HSE06 predicts that tetragonal dimanganese arsenide (Mn₂As) (P4/nmm, No. 129) has a lowest zone-centre optic mode frequency (negative when imaginary) of 86.57 cm-1.
MACE-MPA-0 (machine-learned potential) gives cubic ZrNiCuAl (F4̄3m, No. 216) (+1.5% biaxial strain in the (001) plane) a lowest zone-centre optic mode frequency (negative when imaginary) of 116.4 cm-1.